DFT results

Formula; Space group; System; Theory; Remark; γ_surf [J m-2]
(010) Sc4BBrCl4 surface; C2/m; slab thickness = 5.3 Å; HSEsol; doubtful: it includes the strain energy of another functional's geometry; 1.04